Formula	Space group	Case	Theory	Remark	net spin moment [μB/atom]
rhombohedral TaVS₂	R-3m	-	DFT (PBEsol)	doubtful	0.10
BaMn2O4	Cmcm	-	DFT (r2SCAN)	-	1.14
orthorhombic Fe₂Co₃Ni₃	Pmmm	-	DFT (r2SCAN)	-	1.66
Zr2CrB2	P4/mbm	+2% biaxial strain in the (001) plane	DFT (PBE)	not the ground state	0.20
tetragonal SbTiO₃	P4mm	-	DFT (PBEsol)	-	0.15
trigonal WAl₂NbCo₈	P3m1	-	DFT (LDA)	-	0.14
CoZnIrO4	P4122	-	PBE+U	-	0.29
rhombohedral Fe₂Pt₃	R-3m	spins antiparallel between neighbouring (11-20) planes	DFT (LDA)	doubtful	0.00